Calculated properties

C40 TaSi2 (10-11) was studied in r2SCAN meta-GGA, where its γ_surf equals 2.0 J m-2.
Within r2SCAN meta-GGA, AlGaFe [I4mm] is found to have a ρ_calc of 6.53 g/cm3, an E_compound − E_competing phases of 68 meV per atom, a cohesive energy per atom of 3.82 eV atom⁻¹ and a density of states at the Fermi energy of 0.03 per eV per atom.